Computed values

Cl on O's site in amorphous InGaZnO4 (cooled at 3 K/ps) (charge -1, as a chloride ion, with two electrons trapped near it, with Cl bonded to Zn at 2.32 Å, Zn at 2.53 Å, Ga at 2.59 Å, In at 2.88 Å) was studied in DFT (r2SCAN) (remark: a learned potential made the glass; in a larger cell the conduction band may take its electrons), where its highest harmonic LVM wavenumber of the defect in a rigid host equals 283 cm-1 and its QTAIM charge of that Cl atom equals -0.67 e.
Within ωB97M-V//ωB97X-D3(BJ), the gas-phase dissociation TeO2F⁺ (rearranged) → TeOF⁺ + O (remark: not checked against measurements) is found to have a reaction energy for dissociation at 0 K of 2.02 eV.
Within DFT (r2SCAN), Si solute at the Σ9(221)[1-10] STGB in fcc Ir (substitutional at an Ir site 2.4 Å from the GB plane, one solute per 0.89 nm²) (remark: this method missed its lab check) is found to have a dopant or impurity segregation energy, bulk Ir substitutional site as zero (negative if trapped) of -0.04 eV.
antipolar orthorhombic (Pbca) HfO2 with Sr on 6.25% of the cation sites and compensating vacancies on 3.12% of the O sites (stress-free, one quasi-random Hf30Sr2O62 cell) was studied in r2SCAN+rVV10, where its V/N_cation equals 33.53 Å^3.
S-for-Si substitution at the coherent TiSi2(C54)(001)/O-terminated SiO2(α-quartz)(0001) interface (substituting for Si 1.5 Å from the interface plane, one solute atom per 0.59 nm², matched at 1:1 surface cells, rotated by 0.1°, SiO2 strained by -2.9% and -3.4%, with a the shortest axis and c the longest) was studied in DFT (r2SCAN) (remark: not checked against measurements; an idealized interface, with no sites tried inside the SiO2), where its E_seg vs. substitutional solute in bulk TiSi2 (E_seg < 0: segregation favored) equals -0.68 eV.
Within RPBE on rescaled rev-vdW-DF2 geometries, a single substitutional Si impurity in the surface plane of Nb(110) (remark: the same calculation in rev-vdW-DF2 missed its lab check on pure metals) is found to have a reaction energy ΔE for host + Si(s) → Si-substituted host + Nb(s) of -1.31 eV and an E_seg (vs. equivalent site 4.6 Å deep, negative when this site is preferred) of -0.27 eV.
Within RPBE//rev-vdW-DF2, the reaction SiF3CH3* → CH3* + SiF3* on Si-terminated PtSi(011) (axes b < a < c) (remark: not checked against measurements) is found to have an energy change of the surface reaction, each species adsorbed on its own of -0.99 eV.
BaIr2P2 in I4/mmm (r²SCAN geometry) was studied in r2SCAN + Boltzmann transport with a constant mean free path (remark: this method missed its lab check; a component's sign depends on the scattering that is assumed), where its normal Hall coefficient at 295 K (low field along a, negative for n-type conduction) equals -0.896 ×10⁻¹⁰ m³/C, its ordinary part of the weak-field Hall coefficient at 295 K for H//c (RH < 0 if electron-like) equals 0.468 ×10⁻¹⁰ m³/C and its low-field ordinary Hall constant at 295 K, averaged over field directions (positive if hole-like) equals -0.441 ×10⁻¹⁰ m³/C.
Within ωB97M-V without VV10//ωB97X-D3(BJ), gaseous Zr(OiPr)4 (name: tetraisopropoxozirconium) (remark: not checked against measurements) is found to have a static isotropic electronic polarizability α_iso of 31.4 Å^3.
Within a collision-limit estimate on ωB97M(2)//PBE0-D3(BJ), the gas-phase reaction SbCl3(py) → SbCl3 + pyridine (py: pyridine) (remark: not checked against measurements) is found to have a log10 of the upper-bound first-order rate constant (s⁻¹) in the high-pressure limit at 200 °C of 12.5.
the surface reaction CH3C(O)O(ads) + O(ads) → CH2C(O)O(ads) + OH(ads) on Mo(111) was studied in harmonic transition-state theory on rev-vdW-DF2 (remark: this method missed its lab check on barriers), where its common logarithm of the rate constant of the forward reaction in s⁻¹ per site, at 200 °C and unit coverages equals 6.1, its common logarithm of the rate constant of the forward reaction in s⁻¹ per site, at 300 °C and unit coverages equals 7.0, its common logarithm of the rate constant of the forward reaction in s⁻¹ per site, at 400 °C and unit coverages equals 7.7 and its base-10 logarithm of the per-site reverse rate constant in s⁻¹ at 300 °C and unit coverages equals 9.7.
Within r2SCAN-D4//ωB97X-D3(BJ), gaseous IMe (name: 1,3-dimethylimidazol-2-ylidene) (remark: this method's mean absolute error is over its lab check's limit) is found to have a vertical ionization energy of 7.91 eV.
the N dopant at the O site of amorphous Ga-Zn-O with cation ratio Ga:Zn = 1:5 (average over sites) was studied in DD-PBE0 (remark: a learned potential made the glass; not checked against measurements, and a related check on crystals missed), where its O vacancy filling energy relative to ½N2 (q = 0 empty, q = -1 filled, EF at the CBM, negative if exothermic) equals -0.25 eV and its O vacancy filling energy relative to ½N2 (q = +2 empty, q = -1 filled, EF at the CBM, negative if exothermic) equals -2.04 eV.
nitrogen substituting for oxygen in amorphous indium gallium zinc oxide (In:Ga:Zn = 1:2:1) (O site originally coordinated by three Zn at 1.93, 1.94 and 2.01 Å and one Ga at 2.02 Å) was studied in DFT (r2SCAN) (remark: a learned potential made the glass; not checked against measurements, and a related check on crystals missed; a single hole may be bound too weakly; one site in one model), where its (1+/0) defect level below the bottom of the conduction band equals 0.88 eV, its (0/1-) defect level below the bottom of the conduction band equals 0.40 eV, its (1+/0) defect level above the top of the valence band equals 0.52 eV and its (0/1-) defect level above the top of the valence band equals 1.01 eV.
wurtzite Zn0.67Mg0.33O with Li on 4.17% of the cation sites and compensating vacancies on 2.08% of the O sites (stress-free, one quasi-random Zn30Mg16Li2O47 cell) was studied in r2SCAN+rVV10 (remark: not checked against measurements), where its vL along c at constant D equals 6.68 km s⁻¹.
a free-standing (110) film of 10 cation layers cut from rock salt (Fm-3m) GaN (bare) was studied in one-shot HSE06 on r2SCAN+rVV10 orbitals and geometries (remark: not checked against measurements; it may have no barrier to the lower form; only metastable; the k-mesh can miss a band edge), where its EA (bulk band edge, mean of both faces) equals 3.95 eV.
Within PBEsol ΔSCF on HSE06 geometries, a Si atom (bonded to 1 H at 1.52 Å, 1 O at 1.72 Å and 3 Si at 2.36 to 2.44 Å; bonded to the added H; 0.4 Å into the Si from the interface) at interstitial H (charge -1; 0.1 Å into the Si from the interface) in a stack of Si(110) with an overlayer of SiO2 (remark: atoms' shifts narrowly missed their lab check; one small model of the interface; the frozen core made Si's shifts 12% too large in test molecules) is found to have a Si 2p core-level binding-energy shift ΔEB from the average peak position inside the pristine silicon of -0.09 eV, a silicon 2p chemical shift excluding final-state screening, referred to the average photoemission line inside the Si without the defect of -0.46 eV and a final-state component of the Si 2p CLS (vs. defect-free Si interior average) of 0.37 eV.
The reaction N-H* + Si(nPr)(OMe)3 → N-Si(nPr)(OMe)2* + MeOH (Si(nPr)(OMe)3 = trimethoxy(propyl)silane) on NH2/NH-terminated amorphous Si3N4 (4.3 NH2/nm², 4.3 NH/nm²) (cell footprint 1.16 nm²) was studied in r2SCAN+rVV10 (remark: not checked against measurements; its edge-sharing tetrahedra may be unusually reactive; one patch of a glass that a learned potential made; the slab has a lower form), where its final-state energy with products adsorbed, relative to reactants at infinite separation equals -0.67 eV, its reaction energy from the separated reactants to the separated products equals -0.14 eV and its energy cost of desorbing the volatile by-product equals 0.53 eV.
An H atom (of a hydroxyl; nearest O at 1.001 and 1.71 Å; its O has Ga at 1.88 Å (which has 4 O), Zn at 2.07 Å (5 O), Zn at 2.27 Å (5 O)) at interstitial H (charge +1; as a hydroxyl; nearest metals Ga at 2.2 Å, Zn at 2.4 Å, Zn at 2.5 Å, Zn at 2.6 Å and Ga at 2.7 Å) in amorphous Ga-Zn oxide (Ga:Zn = 1:1) was studied in HSE06 on r2SCAN geometries (remark: such values missed their lab check, which had only other elements; a learned potential made the glass), where its ²H QCC (C_Q) equals 0.192 MHz and its quadrupolar asymmetry equals 0.10.
the gas-phase dissociative electron attachment e⁻ + HfMeF3 → HfMeF2⁻ + F was studied in r2SCAN-D4//ωB97X-D3(BJ) (remark: not checked against measurements), where its thermodynamic threshold energy at 0 K equals 6.35 eV.
gaseous SeCl(OMe) (name: chloro(methoxo)selenium) was studied in ωB97M-V//ωB97X-D3(BJ), where its weight of Se-centered 4p orbitals in the vertical-ionization hole orbital equals 76 %, its weight of Cl-centered 3p orbitals in the vertical-ionization hole orbital equals 16 %, its weight of O-centered 2p orbitals in the vertical-ionization hole orbital equals 6 % and its r_rms of the orbital vacated on vertical ionisation equals 1.6 Å.
HfI4 adsorbed on a full inhibitor layer of aniline (bound by aniline → C6H6N* + ½ H2; 1.9 per nm²) on Ru(0001) (clean surface) (cell footprint 1.57 nm²) was studied in rev-vdW-DF2//r2SCAN+rVV10 (remark: not checked against measurements), where its molecular adsorption energy (negative if bound) equals -1.67 eV.
Pca2₁ Hf0.5Zr0.5O2 with 12.5% Er on cation sites, compensated by vacancies on 3.12% of O sites (fully relaxed, single Hf14Zr14Er4O62 SQS) was studied in DFT (r2SCAN), where its ⟨ε^S⟩, static relative permittivity equals 24.6, its static dielectric tensor component ε11 at fixed strain, with 1 along the long axis a equals 20.7, its κ along b (static, fixed strain) equals 24.7 and its clamped static relative permittivity along the polar axis c equals 28.4.
a Si dangling bond (backed by two O and one Ge) near the interface of SiO2 on Ge(001) (1.1 Å into the amorphous SiO2 from interface 2, total charge 0, reaction: Si-H → bare Si + H in a nearby bond) was studied in HISS (remark: one path at one site in one model; the same calculation in HSE06 missed its lab check), where its reaction energy equals 2.76 eV.